compound, symmetry, case, method, remark, ionisation energy [eV]
In2S, P31m, "(10-10) surface, 11.4 Å film", BEEF-vdW, -, 4.43
AlBiSe, P21/m, "sheet, 1 layer", HSE06+D3, -, 4.63
trigonal HfSn2Se6, No. 162, "atomically thin sheet, 2 layers", LDA, -, 6.19
NaInSi2O6 clinopyroxene(001) slab, -, 10.3 Å film, vdW-DF2, -, 5.91
monoclinic K2BF6(010) slab, No. 8, 10.4 Å film, HSE06, -, 7.20
InS, -, sheet, PBEsol+D3(BJ), -, 6.17
monoclinic KHgS(001) slab, No. 12, 21.3 Å film, PBEsol, -, 3.04
rhombohedral Mg2Pb3S3Se2(11-20) slab, No. 160, 8.1 Å film, PBEsol, "doubtful: the cells may differ in a second way, such as a distortion that only some of them made, so their differences needn't come from the stated change", 5.05
monoclinic Ga6P5Sb(010) slab, No. 8, 5.9 Å film, mBEEF, -, 5.13
Cs2CuBrCl6, I4/mmm, "(100) surface, 7.5 Å film", LDA, -, 6.75
TiSnS3Se, Imm2, "(110) surface, 15.1 Å film", optB88-vdW, -, 6.24
monoclinic Ca2CrNbO6(010) slab, No. 14, 5.5 Å film, PBEsol, not the ground state, 3.49
orthorhombic Pb4SnS4Se(010) slab, No. 44, 8.9 Å film, PBEsol, -, 4.30
triclinic K3BiO4(100) slab, No. 2, 12.1 Å film, r2SCAN, -, 4.57
monoclinic YScN2(010) slab, No. 12, 14.9 Å film, r2SCAN, -, 3.04
hexagonal NaSrBi(10-10) slab, No. 189, 21.6 Å film, PBEsol, -, 2.99
Hf3ZrS8, -, atomically thin sheet, r2SCAN, -, 6.75
hexagonal Sc4C2SSe(11-20) slab, No. 187, 6.9 Å film, PBEsol, -, 4.09
cubic CaCuBi(110) slab, No. 216, 7.0 Å film, PBEsol, -, 3.92
orthorhombic Ag2HgSI2(100) slab, No. 36, 13.6 Å film, LDA, -, 6.05
monoclinic Tl2Cu2ZrS4(010) slab, No. 12, 5.6 Å film, r2SCAN, -, 4.72
orthorhombic Pb2SeTe(110) slab, No. 31, 12.6 Å film, LDA, -, 4.82
rhombohedral InAl3N4(11-20) slab, No. 160, 6.4 Å film, HSE06, -, 5.98
orthorhombic Sr2ZnPAs(100) slab, No. 36, 8.4 Å film, r2SCAN, -, 3.23
PdSe6I2, -, atomically thin sheet, r²SCAN+D3(BJ), -, 5.75
orthorhombic CsPb2Cl5(100) slab, No. 71, 8.7 Å film, r2SCAN, -, 6.61
SrHOBr, P63mc, "(11-20) surface, 8.3 Å film", WC, -, 5.78
TeO2, Fdd2, "(010) surface, 10.6 Å film", TM, -, 5.93
hexagonal CdO(10-10) slab, No. 194, 10.0 Å film, HSE06, -, 5.83
tetragonal Ba2TiSe4(100) slab, No. 139, 12.3 Å film, r2SCAN, doubtful: the cell's symmetry or starting geometry may have kept it from a lower structure, 4.40
BeGeN2, -, "(110) film, about 7 Å thick (on the ordered crystal's own axes), with Cd for the outermost Be", rVV10, -, 4.37
Hg3Zn2Se2Te3, Cm, "(010) surface, 6.5 Å film", HSEsol, -, 5.65